formula  space group  functional  K_0 [GPa]  observed
tetragonal AgCd2(PO4)2  I4cm  r²SCAN  49  -
cubic Mg2MoO4  Fd-3m  r2SCAN+U  163  -
Co2Mn3SiO10(OH)2  P2/m  r2SCAN+rVV10  234  -
tetragonal SrMn2Co2GaAl2As  P4mm  r²SCAN  72  -
rhombohedral Co12Rh13H7  R-3m  r²SCAN  223  -
monoclinic BeMn2F6  C2/c  r2SCAN+U  63  -
hexagonal Mn2SeS  P-6m2  r²SCAN  74  -
VSI  C2/m  r2SCAN+rVV10  30  -
alpha-ZrNBr  -  r2SCAN+rVV10  43  -
hexagonal KSrBe2(BO3)2F  P6_3/m  r²SCAN  104  -
cubic AgAt  F-43m  r2SCAN+rVV10  30  -
cubic CuAl2S4  Fd-3m  r²SCAN  94  -
cubic Cu3Ti2Ru2O12  Pn-3  r2SCAN+U  230  -
orthorhombic ZnAlMoS4  Imm2  r²SCAN  95  -
BaSr2Ti2VN6  P21/m  GGA-PBEsol  122  -
trigonal HfZr3Re6Zn2  P3m1  r²SCAN  210  -
rhombohedral CuMn3CrO8  R3m  r2SCAN+U  144  -
RhZn  Pm-3m  r²SCAN  196  -
orthorhombic V4O9(OH)  Aem2  r2SCAN+U  56  -
CoPtIn  Cmcm  r²SCAN  145  -
hexagonal Ge2Sb2Te5  P-3m1  r2SCAN+D4  34  bulk modulus 44 GPa (trigonal, Birch-Murnaghan fit)
hexagonal Cu3Mg4Fe3Sb2O15  P-62m  r2SCAN+U  151  -
CuMnFeO3  P21/m  r²SCAN  140  -
hexagonal Y4Mn3Al5  P-6m2  r²SCAN  72  -
tetragonal TaV3Al12  P4_2/mnm  GGA-PBEsol  130  -
Mn2Co5Be  Amm2  r²SCAN  157  -
rhombohedral Fe7IrO12  R3  r2SCAN+U  220  -
NaMnAlO3  R3m  r2SCAN+U  131  -
KTP-type NaV(PO4)F  -  r2SCAN+U  56  -
hexagonal CaCo2Zn3  P6/mmm  r²SCAN  81  -
Fe7Al  C2/m  r²SCAN  167  -
trigonal TiVAs2  P-3m1  r²SCAN  107  -